DFT results

| formula | space group | method | density of states within about 0.2 eV of the Fermi level [states/eV per atom] | mean Fermi velocity [10⁵ m/s] |
|---|---|---|---|---|
| tetragonal MoFeAl | No. 107 | RPBE | 0.762 | 2.808 |